First-principles data

With MS-B86bl, we obtain for the strontium gallium phosphide SrGaP in P4/nmm, no. 129 a formation energy of -0.68 eV/atom.
With DFT (r2SCAN), we obtain for the Sr-Mg-Zn-Ga compound SrMgZnGa2 in I-4m2, no. 119 (+0.75% biaxial strain in the (110) plane) a lattice constant a of 4.406 Å, a lattice constant c of 11.40 Å, a density of 4.755 g/cm³, a mean distance to the nearest neighbour of 2.773 Å, a shortest distance from Mg to its first shell of neighbours of 2.708 Å and a longest distance from Mg to its first shell of neighbours of 2.708 Å.
With rVV10, we obtain for ordered Sn0.25Ge0.75O in P1, no. 1 (+0.75% biaxial strain in the (001) plane) a volume of 17.7 Å³/atom.
Calculations on SnPbSi2O8 in P2/m, no. 10 with N12 yield a calculated smallest direct gap of 1.073 eV.
Calculations on TiWB in Cmcm with DFT-PBEsol (remark: without LO-TO splitting) yield a highest zone-center phonon of 740 cm-1.
Calculations on Eu2FeH6 in Fm-3m (-0.5% biaxial strain in the (001) plane) with MACE-MPA-0 (machine-learned potential) yield a volume of 10.5 Å³/atom.
With PET-MAD-S 1.6 (machine-learned potential), we obtain for the cesium bismuth fluoride CsBi2F7 in Cmmm, no. 65 (remark: without LO-TO splitting) a highest zone-center phonon of 448 cm-1.
Calculations on Li2InYSe4 in P2/m with WC yield a formation energy of -1.26 eV/atom.